DFT results

r2SCAN+rVV10 gives one triplet O2 molecule in glassy HfAl2O5 (remark: not checked against measurements; a learned potential made the glass; the search can miss sites where the gas takes an electron or reacts; in some cells the gas is partly an ion, which semilocal DFT favours, or some of the gas's spin passes to the glass) a solution energy at the lowest site (from the free gas, negative if bound, median over 5 cells) of 0.61 eV and a solution energy at the lowest site with zero-point energy (from the free gas, negative if bound, median over 5 cells) of 0.66 eV.

rev-vdW-DF2 on r2SCAN+rVV10 geometries gives one H2O molecule in amorphous Hf2Si2O5N2 (remark: not checked against measurements; a learned potential made the glass; for the intact gas, which may also react with the glass) a solution energy at the lowest site (from the free gas, negative if bound, median over 5 cells) of -1.09 eV.